Computed values

At the r2SCAN level, Ba2Al7Ge [P-4m2] shows an imaginary dielectric function ε2 (interband only) at 0.5 eV of 27, an imaginary dielectric function ε2 (interband only) at 0.75 eV of 29, an imaginary dielectric function ε2 (interband only) at 1 eV of 25, an imaginary dielectric function ε2 (interband only) at 1.25 eV of 24, an imaginary dielectric function ε2 (interband only) at 1.5 eV of 26 and an imaginary dielectric function ε2 (interband only) at 2 eV of 30. According to r2SCAN, the Sr-Pd-Au compound Sr8PdAu2 [C2/m, No. 12] has a calculated band gap of 0.00 eV.